Computed values

Task: estimate the DFT-PBEsol result for Ti5V (space group P-62m).
Answer: volume 16.1 Å³/atom

Task: estimate the PBEsol+DMFT result for LaNi2Pb (space group Pmma).
Answer: largest lasting moment of a d shell in the paramagnet 0.099 μB, largest instantaneous moment of a d shell 1.022 μB and mass enhancement of the quasiparticles 1.307

Q: What does DFT-HSE06 give for ordered Si0.5Ge0.5S2 (space group Pc) (2/2 SL)?
A: The volume is 23.5 Å³/atom.

Task: estimate the DFT-HSE06 result for Ru2NiPt8Au (space group Pmm2) (1/1 SL).
Answer: density of states within about 0.4 eV of the Fermi level 0.565 states/eV per atom, spin polarisation near the Fermi level -15.95 % and largest spin moment on one atom 2.271 μB

Q: What does HSE03 give for a sheet of InSb2Se (two layers, parallel, Sb over Se)?
A: The calculated band gap is 0.00 eV.

Task: estimate the DFT-r2SCAN result for MoWIr2Co4 (space group Cm) (2 + 2 superlattice).
Answer: density of states within about 0.4 eV of the Fermi level 0.608 states/eV per atom, spin polarisation near the Fermi level -2.13 % and largest spin moment on one atom 1.293 μB

Task: estimate the PET-OMat-S (machine-learned potential) result for Y3ZnN (space group P4/mmm).
Answer: volume 20.9 Å³/atom

Q: What does r2SCAN+D3(BJ) give for a sheet of Ni2SnTe2 (two layers, turned 180°, Te over Te)?
A: The work function is 4.99 eV.